Computed values

Hf1 N3 Ti1 Zr1 (space group P-6m2); DFT (PBEsol) (remark: without LO-TO splitting); highest-frequency Γ mode without LO–TO splitting: 673 cm-1
Ga4 Sb2 Se1 Sn1 (space group I-42m); r2SCAN0; calculated smallest direct gap: 1.351 eV
Ba3 O9 Y4 (space group R-3); r2SCAN+rVV10; electron effective mass m*: 0.49 m_0
Hf1 Ru3 Ta2 (space group P4/mmm); MACE-MPA-0 (machine-learned potential) (remark: without LO-TO splitting); highest-frequency Γ mode without LO–TO splitting: 159 cm-1
Ge2 N2 O1 (space group Cmc21), under uniaxial strain of +3% in the [010] direction, other dimensions fixed; DFT (PBEsol) (remark: without LO-TO splitting); highest-frequency Γ mode without LO–TO splitting: 877 cm-1
Al3 As1 B1 P3 (space group Pmm2); r2SCAN+D3(BJ)-ATM; lowest zone-center optical phonon frequency (negative if imaginary): 99.60 cm-1
Ca1 Mg1 Te2 (space group P4/mmm); DFT (PBEsol) (remark: without LO-TO splitting); highest-frequency Γ mode without LO–TO splitting: 200 cm-1
Co1 Ru1 Sc1 Zr1 (space group F-43m); hybrid DFT (HSE06) (remark: doubtful: a missing or small moment may come from starting with too little spin, or none); formation enthalpy: -0.5 eV/atom
Al1 Ga1 S1 Se2 (space group Cc), (001) in-plane biaxial strain of -4.5%, no out-of-plane cell relaxation; hybrid DFT (HSE06); lowest zone-center optical phonon frequency (negative if imaginary): 65.11 cm-1
Al2 Ga1 In1 Zn1 (space group I4mm); PET-OMAD-S (machine-learned potential); stiffness matrix element C44: 18.31 GPa; Poisson's ratio from the Hill-averaged bulk and shear moduli: 0.359; aggregate compressional wave velocity VP: 4.015 km/s; transverse sound velocity vt of the polycrystalline aggregate: 1.884 km/s; Debye temperature from elastic constants: 236.8 K
Ag1 Au1 La4 Mg6 (space group Fmm2); DFT (r2SCAN); density: 5.168 g/cc; mean NN distance: 3.078 Å; unit-cell edge length a: 6.966 Å; b-axis length: 10.34 Å; unit-cell edge length c: 17.95 Å; mean Au-site bond distance (CN = 11): 3.276 Å
Ga1 Ti1 Zn1 Zr1 (space group I-4m2); DFT (LDA); DOS within ~0.2 eV of EF: 0.762 states/eV per atom; ⟨vF⟩: 3.334 10⁵ m/s